{"formula": "α-cristobalite SiO2(101) surface with 4.9 single silanol groups/nm²", "case": "reaction O-NbF4* + H2O → O-NbF3(OH)* + HF (co-reactant's ligand exchange; following O-H* + NbF5 → O-NbF4* + HF; the grafted Nb is bonded to one O and one OH of the surface), 1.63 nm² cell", "xc": "HSE06-D3(BJ)//r²SCAN+rVV10 with a CCSD(T) cluster correction", "remark": "r2SCAN+rVV10 missed its lab check on barriers", "forward barrier from the adsorbed state [eV]": 0.89, "transition state energy ETS referenced to the non-interacting reactants [eV]": 0.04, "activation barrier for the reverse reaction, starting from the adsorbed products [eV]": 0.03, "overall energy barrier including desorption (largest rise from any state to a subsequent one) [eV]": 1.22}
{"formula": "Cl/Si(111)", "case": "reaction GeH2(g) + Cl* → GeH2Cl* (insertion in a surface bond) at a surface Si atom, 1.15 nm² cell", "xc": "rev-vdW-DF2//r²SCAN+rVV10", "remark": "not checked against measurements; the saddle covers only part of the step; the saddle may be that of another motion", "forward barrier from the adsorbed state [eV]": 0.18, "transition state energy ETS referenced to the non-interacting reactants [eV]": -0.15, "ΔE‡_rev [eV]": 1.47, "effective barrier (largest climb from any state to a later one along the reaction path) [eV]": 0.18}
{"formula": "H-terminated Ge(100)-(2×1) (one H per dimer atom)", "case": "etch step (*Ge)2Ge(OH)2 + H2O(g) → (*Ge)Ge(OH)3 + *GeH (H2O breaking the Ge-Ge back bond; once the site has reacted with 1 H2O), 1.28 nm² cell", "xc": "rev-vdW-DF2//r²SCAN+rVV10", "remark": "r2SCAN+rVV10 missed its lab check on barriers", "forward barrier from the adsorbed state [eV]": 1.57, "transition state energy ETS referenced to the free reactants [eV]": 1.09, "ΔE‡_rev [eV]": 0.80}
{"formula": "amorphous Si3N4 substrate covered with NH2 at 4.3 per nm² and NH at 4.3 per nm²", "case": "etch step (*N)SiF3 + HF(g) → *NH + SiF4(g) (HF breaking the last Si-N back bond; once the site has reacted with 2 HF; the site also has a dative bond to *NH2), at the Si that starts bonded to F at 1.61, F at 1.61, F at 1.63, N at 1.73 and N at 2.15 Å, whose 1.73 Å bond breaks, 1.16 nm² cell", "xc": "HSE06-D3(BJ)//r²SCAN+rVV10 with a ωB97M-V cluster correction", "remark": "r2SCAN+rVV10 missed its lab check on barriers; a barrierless path may exist; its edge-sharing tetrahedra may be unusually reactive; one patch of a glass that a learned potential made; one site of one small amorphous model; the saddle covers only part of the step; the surface is metastable, as it has a lower form", "forward barrier from the adsorbed state [eV]": 1.48, "transition state energy ETS referenced to the free reactants [eV]": 0.63, "ΔE‡_rev (from an intermediate) [eV]": 1.86}
{"formula": "fluorinated α-phase Al2O3(0001) with 15.3 F per square nanometre", "case": "ligand transfer F* + SiH2Cl2 → Cl* + SiH2FCl, which hands Cl to a top Al atom (originally bonded to 3 O and 3 F), 1.37 nm² cell", "xc": "HSE06-D3(BJ)//r²SCAN+rVV10", "remark": "r2SCAN+rVV10 missed its lab check on barriers; a surface atom is also pulled from its site", "activation energy Ea, referenced to the adsorbed state [eV]": 3.08, "apparent activation barrier relative to the separated reactants [eV]": 2.71, "reverse activation barrier relative to the adsorbed products [eV]": 0.96, "overall barrier including desorption (largest rise from any state to a later one) [eV]": 3.08}